Relaxed structures from a DFT study of these cases:
- an As vacancy with added O near the interface of Al2O3 on As-terminated In0.5Ga0.5As(001)
- an As vacancy near the interface of Al2O3 on As-terminated In0.5Ga0.5As(001)

They can include metastable forms and reference structures, such as a clean host or a free molecule. Learned potentials proposed many of the starting structures, and made any amorphous part.

A periodic cell (Al58As55Ga24H4In24O82, charge +1), relaxed in HSE06:
247
Lattice="11.849 0 0 0 11.7451 0 -0.5169 -0.4714 31.2563" pbc="T T T"
As 0.921 0.731 0.244
As 7.96 2.066 0.232
As 4.173 4.743 0.228
As 8.132 7.762 0.279
As 10.702 4.896 0.428
H 5.28 5.774 0.381
As 0.711 6.558 0.521
As 9.618 9.709 0.648
As 3.471 9.353 0.651
In -0.009 2.789 1.559
In 5.813 8.757 1.555
Ga 2.677 11.493 1.604
In 5.751 2.969 1.693
Ga 8.551 0.027 1.754
Ga 2.664 5.764 1.919
Ga 9.035 5.975 1.88
In 11.718 8.659 1.901
As 4.14 1.336 3.019
As 10.121 1.423 3.108
As 7.42 4.442 3.118
As 4.231 7.236 3.196
As 7.276 10.204 3.212
As 1.447 4.154 3.297
As 1.429 10.173 3.32
As 10.174 7.326 3.528
In 5.696 -0.039 4.645
Ga 8.734 2.867 4.584
Ga 2.885 2.769 4.678
In 5.763 5.763 4.697
Ga 2.85 8.683 4.688
In 11.63 11.673 4.675
In 11.761 5.685 4.779
Ga 8.688 8.799 4.775
As 1.457 1.351 6.142
As 7.359 1.404 6.088
As 4.213 4.253 6.168
As 10.069 4.276 6.17
As 1.491 7.227 6.176
As 7.325 7.274 6.176
As 4.176 10.2 6.158
As 10.083 10.233 6.209
Ga 2.811 -0.097 7.625
Ga 8.714 -0.034 7.61
In 5.812 2.828 7.644
In 11.72 2.837 7.614
Ga 2.843 5.753 7.608
Ga 8.724 5.806 7.609
In 11.711 8.71 7.612
In 5.771 8.757 7.659
As 4.204 1.362 9.111
As 10.104 1.389 9.085
As 1.452 4.332 9.09
As 7.372 4.344 9.103
As 4.183 7.232 9.082
As 10.096 7.264 9.096
As 1.446 10.193 9.092
As 7.385 10.237 9.11
In -0.156 -0.085 10.548
Ga 2.834 2.864 10.527
Ga 8.764 2.882 10.53
Ga 2.819 8.704 10.52
In 5.818 -0.062 10.616
In -0.171 5.78 10.557
In 5.762 5.795 10.578
Ga 8.758 8.771 10.574
As 1.423 1.439 11.986
As 1.386 7.309 11.998
As 7.362 7.286 12.014
As 4.232 10.124 11.991
As 7.442 1.452 12.061
As 4.186 4.294 12.063
As 10.129 4.271 12.051
As 10.144 10.231 12.087
Ga 2.814 -0.104 13.281
Ga 2.741 5.816 13.384
Ga 8.718 5.773 13.408
Ga 8.864 0.053 13.549
In -0.157 2.805 13.583
In 5.864 2.894 13.565
In 5.83 8.735 13.574
In -0.119 8.77 13.591
As 4.187 1.241 14.804
As 4.083 7.204 14.876
As 10.027 7.21 14.892
As 7.468 10.345 14.917
As 1.533 10.357 14.921
As 1.349 4.439 14.998
As 7.399 4.458 15.055
As 10.268 1.376 15.264
Ga 3.091 3.043 15.951
Ga 2.946 8.877 16.285
Ga 8.863 8.863 16.329
In 5.706 -0.155 16.438
Ga 8.776 2.978 16.502
In 5.607 5.829 16.481
In 11.535 5.872 16.55
In 0.106 -0.201 16.811
As 0.832 8.021 17.522
As 6.653 8.024 17.506
As 4.627 3.65 17.652
H 8.452 0.387 17.775
As 7.351 1.432 17.792
As 4.756 9.597 17.879
As 10.722 9.491 17.982
O 1.502 0.528 18.121
As 10.016 4.522 18.258
H 1.174 7.726 18.967
Al 3.002 3.91 19.348
O 9.593 -0.261 19.736
O 1.406 4.614 19.734
Al 1.471 0.911 19.783
O 6.864 5.87 19.799
O -0.048 1.935 19.891
Al -0.164 3.706 19.88
Al 6.911 7.81 19.909
Al 8.619 5.686 19.974
Al 7.416 1.722 20.245
O 2.758 2.3 20.159
O 6.95 9.573 20.21
O 4.515 0.24 20.283
O 8.761 7.453 20.391
Al 10.386 1.038 20.494
O 9.099 2.314 20.522
O 3.807 5.09 20.515
Al 8.332 10.645 20.515
Al 5.637 10.759 20.649
Al 4.377 1.84 20.745
O 5.974 2.706 20.695
Al 5.448 5.709 20.839
O 7.119 0.125 20.959
Al 2.127 5.778 21.019
O 1.085 -0.195 21.104
O 5.428 7.474 21.06
O 2.631 7.456 21.388
O 11.144 3.807 21.609
O 8.719 4.932 21.598
O 0.38 6.341 21.572
Al 9.83 8.209 21.651
O -0.318 8.84 21.802
O 9.137 9.843 21.866
Al 9.294 3.293 22.016
Al 4.124 8.274 22.006
O 4.734 9.983 22.032
O 10.495 0.75 22.273
Al 1.074 7.817 22.348
Al 0.639 10.375 22.27
O 4.24 2.626 22.425
Al 6.069 3.277 22.429
O 6.195 5.078 22.365
O 1.967 4.74 22.505
O 7.719 2.526 22.603
Al 0.161 4.969 22.628
Al 7.877 5.862 22.911
Al 2.692 3.26 22.987
O 9.252 7.127 22.973
O 1.921 9.373 22.973
Al 9.723 10.816 23.21
Al 11.379 1.857 23.341
O 1.22 2.42 23.391
Al 4.763 10.938 23.586
O 5.848 0.733 23.706
O 10.044 2.989 23.677
O 4.078 7.684 23.711
O 11.409 10.698 23.761
O 8.446 -0.012 23.987
Al 7.442 1.44 23.975
O 3.515 0.475 24.148
O 1.21 7.282 24.055
O 7.055 7.037 24.198
O 6.019 3.128 24.27
O 11.424 5.144 24.317
O 8.255 4.821 24.376
O 6.112 10.006 24.385
Al 4.614 1.878 24.493
Al 2.55 8.547 24.536
O 9.035 9.407 24.509
Al 8.782 7.683 24.605
O 3.236 3.275 24.702
Al 5.369 7.157 24.78
O 3.741 9.926 24.847
Al 9.914 4.291 24.9
O -0.104 1.35 25.017
Al 7.704 10.419 24.962
Al 6.625 4.573 25.095
Al 1.444 2.308 25.293
O 5.085 5.458 25.28
Al 0.776 6.106 25.307
Al -0.171 -0.354 25.365
Al 2.997 -0.353 25.69
O 7.868 1.64 25.768
Al 3.586 4.605 25.874
O 2.417 5.848 25.939
O 9.555 6.93 25.934
O 1.321 10.697 25.921
Al 5.309 9.809 26
O 2.44 1.244 26.311
O 4.932 1.913 26.287
O 0.934 3.602 26.299
O 5.315 8.053 26.314
O 2.192 8.389 26.294
O 9.824 3.426 26.432
O 10.279 -0.025 26.456
Al 9.511 1.625 26.564
O 7.104 10.209 26.595
O 6.781 4.045 26.743
Al 6.548 2.279 26.771
O 0.262 6.688 26.896
O 4.397 11.059 26.882
Al 10.544 7.508 27.25
O 11.119 9.206 27.26
Al 1.107 9.506 27.332
O 3.494 3.812 27.483
Al 2.103 6.942 27.474
Al 3.476 1.992 27.57
Al 1.073 3.608 28.025
Al 5.179 7.568 28.047
Al 10.608 10.782 27.976
O 3.803 6.473 28.227
O 9.364 1.879 28.333
Al 9.665 3.659 28.28
Al 6.733 4.801 28.346
Al 7.684 9.963 28.258
O 6.895 1.966 28.426
O 6.562 6.536 28.441
O 8.403 8.407 28.353
O 0.445 11.084 28.37
O 1.845 2.084 28.644
O 1.764 8.41 28.645
Al 4.739 11.169 28.65
O 11.315 4.045 28.71
O 1.646 5.242 28.727
O 9.038 11.063 28.718
O 8.439 4.858 28.756
O 10.315 6.701 28.836
O 4.684 9.106 28.782
O 4.449 1.287 28.914
Al 3.587 4.855 28.999
O 6.537 11.115 29.011
Al 8.421 6.815 29.11
Al 7.993 0.752 29.201
O 5.415 4.042 29.22
O 2.961 10.996 29.18
Al 1.533 0.407 29.357
Al -0.139 5.669 29.399
Al 3.041 9.236 29.582
Al 5.671 2.306 29.701
H 9.522 9.439 30.476

A periodic cell (Al58As55Ga24H4In24O82, charge +1), relaxed in HSE06:
247
Lattice="11.849 0 0 0 11.7451 0 -0.5169 -0.4714 31.2563" pbc="T T T"
As 0.922 0.721 0.225
As 7.969 2.077 0.227
As 4.164 4.73 0.213
As 8.122 7.747 0.27
As 10.664 4.841 0.42
H 5.269 5.757 0.405
As 0.672 6.507 0.527
As 3.456 9.324 0.625
As 9.604 9.694 0.653
In 11.817 2.752 1.569
In 5.788 8.734 1.561
Ga 2.656 11.456 1.599
In 5.728 2.936 1.691
Ga 8.534 0.008 1.758
Ga 2.639 5.721 1.917
Ga 9.011 5.937 1.875
In 11.691 8.616 1.91
As 4.115 1.297 3.026
As 10.101 1.388 3.125
As 7.392 4.408 3.126
As 4.202 7.199 3.199
As 7.257 10.174 3.22
As 1.423 4.115 3.309
As 1.406 10.135 3.32
As 10.142 7.283 3.535
Ga 8.703 2.829 4.599
Ga 2.852 2.72 4.697
In 5.726 5.72 4.709
Ga 2.819 8.639 4.699
In 11.604 11.624 4.689
In 5.665 11.661 4.66
In 11.729 5.643 4.794
Ga 8.656 8.753 4.792
As 7.33 1.358 6.106
As 1.424 1.296 6.171
As 4.182 4.204 6.187
As 10.038 4.23 6.19
As 1.461 7.181 6.195
As 7.29 7.224 6.197
As 4.146 10.147 6.177
As 10.056 10.185 6.228
Ga 8.683 -0.084 7.633
In 11.678 2.783 7.645
Ga 2.804 5.696 7.632
Ga 8.685 5.75 7.638
In 11.679 8.659 7.638
In 5.776 2.772 7.668
In 5.727 8.695 7.689
Ga 2.776 11.58 7.658
As 4.168 1.3 9.137
As 10.06 1.338 9.126
As 1.416 4.273 9.121
As 7.33 4.285 9.139
As 4.143 7.162 9.121
As 10.065 7.207 9.12
As 1.419 10.114 9.143
As 7.35 10.18 9.129
In 5.782 -0.128 10.641
In 11.671 -0.132 10.575
Ga 2.792 2.792 10.563
Ga 8.709 2.822 10.584
In 5.706 5.713 10.628
In 11.645 5.729 10.592
Ga 2.776 8.603 10.591
Ga 8.718 8.708 10.593
As 1.395 1.377 12.035
As 7.319 7.219 12.036
As 4.206 10.047 12.024
As 7.351 1.409 12.121
As 4.133 4.205 12.123
As 10.092 4.224 12.086
As 1.371 7.172 12.105
As 10.111 10.172 12.094
Ga 2.823 -0.159 13.322
Ga 8.671 5.721 13.441
Ga 8.802 -0.017 13.533
In -0.151 2.813 13.623
Ga 2.674 5.614 13.553
In 5.78 8.636 13.612
In -0.164 8.699 13.598
In 5.742 2.805 13.685
As 4.037 7.098 14.938
As 9.994 7.163 14.919
As 1.536 10.268 14.922
As 7.446 10.259 14.917
As 4.075 1.163 14.95
As 7.352 4.388 15.083
As 10.194 1.366 15.213
As 1.385 4.172 15.259
Ga 2.924 8.793 16.333
Ga 8.851 8.827 16.351
In 5.695 11.49 16.429
Ga 8.743 2.943 16.537
In 5.527 5.671 16.532
In 11.541 5.796 16.505
In 0.057 -0.154 16.639
Ga 2.673 2.329 16.617
As 6.626 7.931 17.497
As 0.797 7.982 17.523
As 4.555 3.465 17.735
H 8.473 0.324 17.763
O 1.663 1.08 17.811
As 7.351 1.346 17.79
As 4.75 9.519 17.897
As 10.772 9.55 17.981
As 9.98 4.548 18.241
H 1.127 7.689 18.971
Al 3.009 3.995 19.382
Al 1.515 1.082 19.626
O -0.032 2.017 19.726
O 1.412 4.708 19.73
O 9.633 -0.238 19.777
Al -0.158 3.791 19.834
O 6.862 5.895 19.809
Al 6.922 7.852 19.896
Al 8.61 5.692 19.958
O 4.574 0.331 20.194
Al 7.465 1.734 20.22
O 2.742 2.371 20.194
O 6.974 9.626 20.171
Al 10.45 1.104 20.442
O 8.772 7.465 20.362
O 9.128 2.355 20.487
O 3.808 5.191 20.521
Al 8.358 10.682 20.547
Al 4.437 1.946 20.643
Al 5.663 10.829 20.614
O 6.068 2.75 20.689
O 1.092 -0.184 20.807
Al 5.459 5.762 20.856
O 7.149 0.16 20.991
Al 2.131 5.878 21.014
O 5.456 7.53 21.07
O 2.633 7.561 21.363
O 11.193 3.862 21.574
O 8.748 4.949 21.585
O 0.383 6.428 21.572
Al 9.845 8.203 21.607
O -0.332 8.918 21.725
O 9.11 9.812 21.89
Al 9.348 3.307 21.999
Al 4.143 8.353 21.974
O 4.749 10.068 21.999
Al 0.608 10.497 22.108
O 10.687 0.938 22.174
Al 1.072 7.933 22.311
O 4.291 2.707 22.363
Al 6.125 3.303 22.42
O 6.223 5.116 22.365
O 1.998 4.835 22.497
O 7.783 2.554 22.624
Al 0.187 5.033 22.609
Al 2.754 3.35 22.947
Al 7.895 5.878 22.883
O 1.883 9.513 22.906
O 9.261 7.158 22.965
Al 11.447 1.982 23.31
Al 9.676 10.595 23.34
O 1.285 2.519 23.369
Al 4.784 11.008 23.563
O 5.888 0.779 23.705
O 10.098 3.086 23.672
O 4.073 7.768 23.679
O 11.386 10.749 23.698
O 8.478 -0.043 23.98
Al 7.504 1.436 23.955
O 1.206 7.411 24.024
O 3.547 0.552 24.123
O 7.05 7.066 24.192
O 6.041 3.186 24.257
O -0.39 5.231 24.3
O 8.278 4.885 24.373
O 6.106 10.044 24.38
Al 4.656 1.941 24.485
Al 2.531 8.662 24.491
Al 8.767 7.645 24.617
O 9.008 9.383 24.573
O 3.282 3.337 24.677
Al 5.352 7.207 24.753
O 3.74 10.004 24.81
Al 9.945 4.375 24.9
O -0.042 1.418 24.967
Al 7.677 10.443 24.992
Al 6.636 4.635 25.074
Al -0.144 -0.277 25.292
Al 1.497 2.379 25.259
O 5.089 5.512 25.263
Al 0.799 6.214 25.269
Al 3.008 -0.28 25.661
O 7.904 1.666 25.745
Al 3.593 4.663 25.858
O 2.43 5.916 25.902
O 9.58 6.923 25.938
O 1.331 10.754 25.867
Al 5.282 9.848 25.989
O 2.468 1.306 26.293
O 4.964 1.954 26.276
O 0.97 3.648 26.287
O 5.297 8.095 26.291
O 2.209 8.46 26.258
O 10.319 0.037 26.41
O 9.847 3.482 26.422
Al 9.543 1.682 26.545
O 7.082 10.229 26.609
Al 6.582 2.327 26.746
O 6.802 4.093 26.72
O 0.288 6.757 26.873
O 4.387 11.102 26.872
Al 10.563 7.551 27.247
O 11.13 9.253 27.231
Al 1.121 9.566 27.295
Al 2.124 7.009 27.44
O 3.516 3.863 27.465
Al 3.503 2.042 27.556
Al 10.633 10.839 27.933
Al 1.092 3.645 28.011
Al 5.189 7.61 28.026
O 3.811 6.52 28.209
O 9.39 1.922 28.315
Al 9.685 3.704 28.275
Al 6.747 4.846 28.324
O 8.432 8.44 28.344
Al 7.699 9.994 28.262
O 0.474 11.133 28.332
O 6.921 2.014 28.406
O 6.575 6.582 28.41
O 1.869 2.125 28.635
O 1.782 8.468 28.61
Al 4.756 11.215 28.639
O 11.336 4.084 28.701
O 8.454 4.906 28.738
O 1.662 5.283 28.715
O 9.058 11.106 28.675
O 10.346 6.738 28.831
O 4.701 9.15 28.763
O 4.475 1.332 28.897
Al 3.596 4.9 28.986
O 6.556 11.156 29.006
Al 8.441 6.846 29.101
Al 8.013 0.793 29.182
O 5.434 4.089 29.208
O 2.987 11.041 29.192
Al 1.553 0.446 29.347
Al -0.105 5.705 29.387
Al 3.057 9.277 29.567
Al 5.694 2.351 29.685
H 9.515 9.437 30.483

A periodic cell (Al58As55Ga24H4In24O82, net moment 1 μB), relaxed in HSE06:
247
Lattice="11.849 0 0 0 11.7451 0 -0.5169 -0.4714 31.2563" pbc="T T T"
As 0.925 0.746 0.241
As 7.952 2.071 0.219
As 4.175 4.753 0.224
As 8.13 7.77 0.275
As 10.708 4.912 0.425
H 5.281 5.785 0.369
As 0.718 6.575 0.517
As 3.47 9.366 0.649
As 9.617 9.718 0.643
In -0.005 2.803 1.561
In 5.81 8.77 1.563
Ga 2.678 11.507 1.606
In 5.752 2.983 1.695
Ga 8.553 0.038 1.752
Ga 2.668 5.779 1.919
Ga 9.036 5.989 1.878
In 11.719 8.674 1.903
As 4.141 1.35 3.021
As 10.121 1.437 3.107
As 7.423 4.457 3.118
As 4.231 7.248 3.201
As 7.276 10.221 3.212
As 1.449 4.172 3.297
As 1.429 10.189 3.321
As 10.175 7.339 3.527
Ga 8.735 2.882 4.592
In 11.632 -0.054 4.684
In 5.697 -0.024 4.654
Ga 2.885 2.787 4.685
In 5.766 5.777 4.707
Ga 2.85 8.7 4.698
In 11.763 5.701 4.789
Ga 8.688 8.814 4.781
As 1.456 1.375 6.146
As 7.359 1.422 6.094
As 4.213 4.268 6.174
As 10.069 4.291 6.175
As 1.489 7.245 6.184
As 7.324 7.293 6.181
As 4.175 10.217 6.164
As 10.082 10.25 6.212
Ga 2.812 -0.072 7.637
Ga 8.716 -0.018 7.624
In 11.717 2.855 7.635
Ga 2.841 5.771 7.624
Ga 8.721 5.822 7.622
In 11.71 8.731 7.628
In 5.81 2.843 7.661
In 5.768 8.773 7.675
As 4.203 1.378 9.126
As 10.102 1.405 9.099
As 1.451 4.35 9.104
As 7.368 4.362 9.113
As 4.178 7.25 9.093
As 10.093 7.281 9.103
As 1.441 10.225 9.095
As 7.381 10.258 9.118
Ga 2.814 8.737 10.529
In -0.149 -0.055 10.577
In 5.825 -0.04 10.645
Ga 2.83 2.88 10.558
Ga 8.755 2.896 10.554
In -0.171 5.804 10.58
In 5.747 5.801 10.599
Ga 8.753 8.789 10.589
As 1.429 1.456 12.019
As 1.385 7.348 12.001
As 7.352 7.3 12.017
As 4.232 10.141 12.003
As 7.423 1.488 12.093
As 4.173 4.315 12.088
As 10.13 4.284 12.06
As 10.138 10.253 12.093
Ga 2.853 -0.071 13.329
Ga 2.706 5.833 13.41
Ga 8.708 5.784 13.413
Ga 8.86 0.08 13.56
In -0.125 2.868 13.626
In 5.803 2.895 13.633
In 5.82 8.739 13.593
In -0.13 8.788 13.605
As 4.12 1.308 14.887
As 4.079 7.212 14.898
As 10.005 7.231 14.893
As 1.541 10.362 14.927
As 7.461 10.358 14.916
As 1.403 4.459 15.031
As 7.388 4.471 15.059
As 10.284 1.394 15.262
Ga 2.729 2.779 16.337
Ga 2.932 8.877 16.316
Ga 8.842 8.871 16.34
In 5.669 -0.147 16.402
Ga 8.777 2.989 16.493
In 5.567 5.791 16.513
In 11.542 5.858 16.492
In 0.133 -0.189 16.821
As 0.807 8.012 17.516
As 6.642 8.014 17.503
H 8.454 0.375 17.735
As 4.626 3.615 17.66
As 7.351 1.419 17.754
As 4.769 9.612 17.893
As 10.713 9.499 17.969
O 1.527 0.366 18.212
As 10.028 4.528 18.243
H 1.141 7.705 18.961
Al 3.001 3.895 19.328
O 9.582 -0.272 19.733
O 1.408 4.611 19.737
Al 1.484 0.888 19.828
O 6.877 5.86 19.803
O -0.047 1.912 19.878
Al -0.153 3.688 19.855
Al 6.915 7.794 19.901
Al 8.634 5.676 19.963
Al 7.417 1.702 20.19
O 2.74 2.303 20.203
O 6.949 9.551 20.221
O 4.5 0.248 20.288
O 8.769 7.443 20.39
Al 10.38 1.028 20.478
O 9.092 2.3 20.514
O 3.802 5.081 20.529
Al 8.32 10.632 20.508
Al 5.614 10.742 20.599
Al 4.39 1.859 20.717
O 6.003 2.697 20.696
Al 5.45 5.687 20.825
O 7.104 0.114 20.925
Al 2.13 5.768 21.012
O 5.428 7.454 21.056
O 1.087 -0.174 21.177
O 2.625 7.451 21.388
O 11.153 3.779 21.595
O 8.736 4.921 21.592
O 0.374 6.333 21.572
Al 9.829 8.206 21.648
O -0.319 8.834 21.811
O 9.135 9.84 21.864
Al 9.297 3.278 22.004
Al 4.127 8.26 21.991
O 4.725 9.973 22.012
O 10.48 0.737 22.266
Al 1.072 7.804 22.347
Al 0.637 10.361 22.293
O 4.264 2.621 22.423
Al 6.089 3.265 22.423
O 6.208 5.067 22.361
O 1.966 4.737 22.507
O 7.736 2.525 22.623
Al 0.16 4.951 22.613
Al 7.886 5.85 22.896
Al 2.7 3.25 22.951
O 9.249 7.121 22.97
O 1.917 9.359 22.985
Al 9.726 10.834 23.188
Al 11.391 1.847 23.315
O 1.229 2.413 23.371
Al 4.764 10.931 23.562
O 5.854 0.723 23.709
O 10.058 2.978 23.667
O 4.079 7.678 23.704
O 11.4 10.69 23.769
O 8.447 -0.021 23.989
Al 7.446 1.432 23.976
O 3.517 0.47 24.133
O 1.213 7.269 24.056
O 7.055 7.017 24.203
O 6.024 3.124 24.271
O 11.425 5.135 24.307
O 8.265 4.815 24.368
O 6.108 9.991 24.368
Al 4.616 1.876 24.47
Al 2.553 8.535 24.53
O 9.03 9.392 24.512
Al 8.78 7.67 24.603
O 3.231 3.271 24.683
Al 5.368 7.152 24.773
O 3.74 9.923 24.838
Al 9.919 4.276 24.884
Al 7.699 10.403 24.946
O -0.094 1.348 24.997
Al 6.629 4.579 25.077
Al 1.453 2.312 25.267
O 5.082 5.454 25.272
Al 0.78 6.086 25.299
Al -0.168 -0.349 25.361
Al 2.997 -0.353 25.674
O 7.871 1.637 25.767
Al 3.586 4.597 25.856
O 2.422 5.845 25.937
O 9.553 6.924 25.936
O 1.321 10.698 25.92
Al 5.302 9.808 25.983
O 2.438 1.244 26.296
O 4.927 1.914 26.274
O 0.937 3.604 26.281
O 5.311 8.051 26.307
O 2.196 8.39 26.291
O 9.828 3.421 26.424
O 10.288 -0.018 26.457
Al 9.509 1.624 26.56
O 7.095 10.21 26.582
O 6.783 4.05 26.73
Al 6.543 2.286 26.753
O 0.267 6.681 26.887
O 4.393 11.057 26.872
Al 10.552 7.502 27.24
O 11.12 9.202 27.257
Al 1.109 9.506 27.326
O 3.493 3.81 27.471
Al 2.105 6.942 27.463
Al 3.475 1.99 27.552
Al 1.072 3.608 28.009
Al 5.177 7.569 28.04
Al 10.607 10.78 27.97
O 3.801 6.475 28.225
Al 7.677 9.967 28.244
O 9.359 1.883 28.33
Al 9.663 3.662 28.268
Al 6.731 4.802 28.333
O 6.889 1.969 28.41
O 6.56 6.536 28.435
O 8.392 8.412 28.353
O 0.442 11.08 28.372
O 1.841 2.083 28.629
O 1.764 8.409 28.641
Al 4.735 11.17 28.637
O 11.313 4.045 28.697
O 8.437 4.86 28.748
O 1.645 5.236 28.723
O 9.033 11.066 28.704
O 10.315 6.703 28.83
O 4.682 9.106 28.777
O 4.444 1.288 28.902
Al 3.583 4.853 28.988
O 6.532 11.119 29
Al 8.418 6.819 29.103
Al 7.987 0.757 29.189
O 5.412 4.043 29.208
O 2.959 10.997 29.172
Al 1.531 0.409 29.35
Al -0.143 5.665 29.399
Al 3.04 9.238 29.578
Al 5.668 2.306 29.687
H 9.521 9.449 30.469

A periodic cell (Al58As55Ga24H4In24O82, charge -1), relaxed in HSE06:
247
Lattice="11.849 0 0 0 11.7451 0 -0.5169 -0.4714 31.2563" pbc="T T T"
As 0.902 0.74 0.237
As 7.943 2.095 0.202
As 4.168 4.746 0.232
As 8.125 7.78 0.28
As 10.674 4.887 0.404
H 5.264 5.787 0.395
As 0.685 6.545 0.473
As 9.607 9.732 0.639
As 3.447 9.368 0.669
In 11.818 2.796 1.546
In 5.798 8.766 1.544
Ga 2.659 11.516 1.6
Ga 8.526 0.052 1.719
In 5.746 2.98 1.656
Ga 2.636 5.77 1.889
Ga 9.027 5.981 1.869
In 11.719 8.656 1.856
As 4.131 1.359 3.008
As 10.093 1.435 3.094
As 7.401 4.452 3.106
As 4.205 7.241 3.179
As 7.26 10.224 3.195
As 1.425 4.167 3.284
As 1.402 10.18 3.303
As 10.169 7.345 3.507
In 5.676 -0.028 4.632
Ga 8.711 2.88 4.571
In 11.6 -0.066 4.653
Ga 2.867 2.785 4.664
In 5.74 5.771 4.678
Ga 2.828 8.694 4.669
In 11.742 5.699 4.767
Ga 8.671 8.812 4.753
As 1.428 1.361 6.116
As 7.339 1.416 6.077
As 4.152 10.209 6.141
As 4.196 4.266 6.158
As 10.049 4.286 6.154
As 1.474 7.239 6.165
As 7.304 7.286 6.153
As 10.059 10.243 6.197
Ga 2.781 -0.085 7.604
Ga 8.691 -0.026 7.603
In 5.792 2.838 7.636
In 11.695 2.842 7.604
Ga 2.826 5.768 7.602
Ga 8.7 5.815 7.592
In 11.692 8.723 7.6
In 5.745 8.762 7.644
As 4.168 1.375 9.083
As 10.078 1.396 9.079
As 1.437 4.334 9.068
As 7.352 4.357 9.09
As 4.162 7.246 9.081
As 10.075 7.27 9.071
As 1.425 10.207 9.079
As 7.353 10.246 9.091
In -0.17 -0.069 10.549
Ga 2.816 2.876 10.528
Ga 8.735 2.889 10.532
In 11.665 5.787 10.532
Ga 2.797 8.726 10.526
In 5.772 -0.052 10.59
In 5.734 5.792 10.58
Ga 8.728 8.771 10.55
As 1.418 1.448 11.985
As 7.342 1.492 12.032
As 10.138 4.27 12.024
As 1.378 7.298 11.978
As 7.343 7.286 11.992
As 4.202 10.155 11.998
As 10.109 10.231 12.046
As 4.163 4.297 12.068
Ga 2.82 -0.053 13.337
Ga 8.767 0.06 13.448
Ga 2.714 5.81 13.409
Ga 8.711 5.757 13.372
In -0.16 8.743 13.547
In -0.12 2.847 13.598
In 5.78 2.884 13.645
In 5.796 8.73 13.555
As 4.085 1.313 14.942
As 4.08 7.204 14.88
As 10.003 7.19 14.858
As 1.505 10.314 14.865
As 7.433 10.339 14.863
As 1.409 4.442 15.043
As 7.391 4.481 15.023
As 10.134 1.401 15.092
Ga 3.073 3.116 16.331
Ga 8.806 8.834 16.284
Ga 2.929 8.87 16.288
In 5.711 -0.138 16.407
In -0.154 -0.25 16.527
Ga 8.737 2.992 16.505
In 5.651 5.875 16.512
In 11.531 5.85 16.517
As 0.794 8.023 17.482
As 6.671 8.052 17.544
H 8.501 0.341 17.711
As 4.88 3.759 17.742
As 7.39 1.38 17.768
As 10.66 9.48 17.883
As 4.761 9.616 17.864
O 2.106 2.658 18.006
Al 0.985 1.383 18.24
As 10.065 4.511 18.25
H 1.095 7.752 18.939
Al 2.96 3.793 19.278
O 0.014 1.863 19.631
O 9.639 -0.281 19.776
O 1.428 4.63 19.751
O 6.948 5.876 19.834
Al -0.101 3.652 19.878
Al 8.7 5.665 20.013
Al 6.961 7.8 19.969
O 4.585 0.304 20.235
Al 7.543 1.741 20.217
O 6.969 9.577 20.236
O 9.116 2.43 20.408
O 3.863 5.182 20.449
Al 10.95 0.553 20.516
O 8.786 7.46 20.473
Al 8.353 10.654 20.524
O 2.974 2.656 20.695
O 6.115 2.736 20.726
Al 5.663 10.794 20.66
Al 4.544 1.88 20.807
Al 5.498 5.679 20.832
O 7.158 0.143 20.952
Al 2.216 5.757 21.007
O 5.495 7.456 21.117
O 0.378 11.268 21.104
O 2.642 7.472 21.427
O 11.325 3.607 21.637
O 8.901 4.867 21.603
O 0.443 6.237 21.6
Al 9.694 8.217 21.848
Al 9.388 3.13 21.981
Al 4.163 8.251 22.025
O 11.412 8.621 22.012
O 9.121 9.921 21.966
O 4.729 9.996 22.025
O 10.404 0.955 22.257
O 6.302 5.039 22.363
Al 1.069 7.698 22.411
Al 0.424 10.174 22.389
Al 2.78 3.11 22.505
Al 6.219 3.232 22.497
O 2.12 4.723 22.506
O 4.495 2.519 22.586
Al 0.318 4.846 22.637
O 7.82 2.417 22.667
Al 7.967 5.682 22.87
O 1.818 9.339 23.031
Al 9.737 11.19 23.032
O 9 7.125 23.077
O 1.337 2.397 23.234
Al -0.37 1.988 23.262
Al 4.783 10.925 23.611
O 10.12 3.026 23.703
O 4.07 7.684 23.74
O 5.898 0.674 23.841
O 11.25 10.719 23.797
O 8.448 -0.106 24.086
O 3.533 0.464 24.135
Al 7.474 1.404 24.077
O 1.26 7.212 24.119
O -0.33 5.101 24.303
Al 4.628 1.918 24.447
O 6.162 3.146 24.365
O 8.341 4.76 24.354
O 6.086 9.899 24.382
O 3.229 3.212 24.649
O 6.939 6.696 24.581
Al 2.524 8.538 24.552
Al 8.637 7.427 24.82
O 3.714 9.923 24.849
O 0.034 1.388 24.903
Al 9.979 4.322 24.925
Al 5.223 7.073 24.91
O 8.882 9.099 24.914
Al 7.685 10.276 24.989
Al 1.601 2.352 25.146
Al 6.654 4.761 25.081
Al -0.156 -0.27 25.328
O 4.964 5.371 25.317
Al 0.837 6.003 25.353
Al 2.975 -0.343 25.666
O 7.919 1.65 25.825
Al 3.508 4.504 25.844
O 1.29 10.698 25.902
O 2.476 5.868 26.011
O 9.626 6.612 25.992
Al 5.26 9.802 26.005
O 1.04 3.644 26.215
O 2.434 1.242 26.297
O 4.928 1.948 26.284
O 2.183 8.407 26.316
O 5.215 8.053 26.387
O 10.363 0.074 26.475
O 9.883 3.437 26.462
Al 9.527 1.668 26.613
O 6.985 10.256 26.621
Al 6.552 2.394 26.682
O 6.826 4.152 26.732
O 4.337 11.049 26.9
O 0.305 6.636 26.951
Al 10.576 7.448 27.218
O 11.102 9.168 27.24
Al 1.087 9.508 27.32
Al 3.489 1.966 27.535
O 3.451 3.784 27.511
Al 2.147 6.966 27.485
Al 10.595 10.765 27.925
Al 1.121 3.603 27.964
Al 5.173 7.595 28.119
Al 7.644 9.993 28.237
Al 9.682 3.703 28.289
Al 6.742 4.833 28.347
O 3.805 6.504 28.318
O 9.36 1.926 28.384
O 6.88 2.016 28.357
O 8.362 8.435 28.357
O 0.426 11.04 28.383
O 6.563 6.565 28.485
O 1.81 2.059 28.621
O 9.017 11.094 28.646
O 11.352 4.072 28.666
O 1.679 5.223 28.744
O 1.758 8.421 28.659
Al 4.726 11.18 28.654
O 8.447 4.894 28.784
O 10.324 6.731 28.844
O 4.682 9.139 28.849
O 4.436 1.293 28.916
Al 3.586 4.852 28.993
O 6.528 11.156 29.035
Al 7.973 0.795 29.139
Al 8.426 6.841 29.102
O 5.412 4.068 29.212
O 2.946 11.015 29.214
Al 1.506 0.404 29.332
Al -0.082 5.702 29.308
Al 5.673 2.323 29.636
Al 3.019 9.259 29.599
H 9.482 9.467 30.458
